{"formula": "Mo4Cr5", "sg": "I4/mmm", "case": "neutral Cr vacancy defect (VCr) (14-fold site), Mo-rich limit, 27-atom supercell", "xc": "SG4", "remark": "doubtful: it includes the strain energy of another functional's geometry", "defect formation enthalpy ΔHf [eV]": 2.85}